First-principles data

GeSi3 in Cmcm, +4.5% uniaxial strain along [001] | DFT (PBEsol) | calculated E_gap: 0.0 eV
GePb3C6 in Cm | DFT (PBE) | formation energy per atom: 0.9 eV/atom
Hg2STe in P3m1 | DFT (PBE) | mean atomic volume: 32 Å³ per atom
GeO2 in C2/c | DFT (PBE) | smallest first-neighbour distance of germanium: 1.735 Å | maximum distance from Ge to its first-shell neighbors: 1.770 Å
WMo3S4Se4 in P3m1, +2% biaxial strain in the (0001) plane | GFN1-xTB (tight binding) (remark: doubtful: it relaxed to a cell whose proportions differ from the given one's by over 8%) | mean atomic volume: 19 Å³ per atom
Al4Ga4P3As5 in Pm, +1.6% axial strain in the [010] direction | GFN1-xTB (tight binding) | strain energy per atom: 1.567 meV per atom | tension-positive uniaxial stress: 1.378 GPa
BiSb5Se9, sheet, +2.4% uniaxial strain in its plane, at right angles to a shortest lattice vector | PET-OMAD-S (machine-learned potential) | strain energy per atom: 2.207 meV per atom | uniaxial membrane stress (negative in compression): 1.028 N/m
BiKGe2O6 in I-42m | r2SCAN meta-GGA | formation energy per atom: -1.6 eV/atom
Si2SnGe in P31m, -3% biaxial strain in the (0001) plane | DFT (PBEsol) | lattice strain perpendicular to the (0001) planes: 1.331 %
SnCdSe2 in P4mm | DFT-LDA | near-Fermi-level density of states (DOS, window half-width ≈ 0.2 eV): 0.233 states/eV per atom | Fermi velocity averaged over the Fermi surface: 4.325 10⁵ m/s
Sn3C2Ge in I-4m2, +2% uniaxial strain along [110], other dimensions held | DFT (PBE) (remark: doubtful) | near-Fermi-level density of states (DOS, window half-width ≈ 0.2 eV): 0.089 states/eV per atom
Zr2TaC in P63/mmc | DFT (PBEsol) | calculated E_gap: 0.0 eV
cubic BaTiO3 in Pm-3m, +2.4% biaxial strain in the (001) plane | r2SCAN meta-GGA | theoretical density: 5.874 g/cm3 | ⟨dNN⟩: 2.173 Å | smallest first-neighbour distance of barium: 2.839 Å | maximum distance from Ba to its first-shell neighbors: 2.895 Å | lattice strain perpendicular to the (001) planes: -1.592 % [observed: unstrained BaTiO3 (cubic, Pm-3m): density 6.017 g/cm³ (above 393 K)]
LaSi2 in I4/mmm | PET-OMat-S (machine-learned potential) | formation energy per atom: -0.2 eV/atom [observed: LaSi2 (I41/amd): formation enthalpy -44.4 kcal/mol (298 K)]
GaSe, 2D sheet | LAK (remark: without LO-TO splitting) | top zone-centre optical mode: 321 cm-1
TlCsCl3 in Fm-3m | DFT (PBEsol) | formation energy per atom: -1.4 eV/atom